Compound  Symmetry  System  Functional  Remark  Result  observed
wurtzite CdS  P6₃mc  -  GGA-PBEsol  -  hole mass (harmonic mean over directions) 0.325 m_e  hole mass 0.8 m_e (wurtzite)
Sr2PbTiO6  P4/mmm  -  GGA-PBEsol  -  density 6.483 g/cm³; mean distance to the nearest neighbour 2.138 Å; lattice constant a 4.079 Å; lattice constant c 8.102 Å; mean distance from the Pb site to its 6 nearest neighbours 2.083 Å  -
BaSrZrSnO₆  P4₂/m  -  GGA-PBEsol  doubtful  hole mass (harmonic mean over directions) 2.078 m_e  -
ordered CsSn₂Cl₂.₅Br₂.₅  Cm  +2.4% axial strain in the [100] direction  GGA-PBE  -  volume 36.6 Å³ per atom  -
Ba₂RuNbO₆  P4/mmm  -  HSE  -  theoretical band gap 0.00 eV  -
HfZrS4  C2/m  +1% biaxial strain in the (100) plane  GGA-PBE  doubtful  mean electron effective mass 0.62 electron masses  -
ordered ReSe₁.₅S₀.₅  -  freestanding sheet, both in-plane lattice constants changed by -0.75%  GGA-PBEsol  doubtful  ionization potential 5.25 eV  -
3R-TaS₂  R3m  pressurized to 1 GPa  r2SCAN+D3(BJ)  -  change in volume -2.155 %  -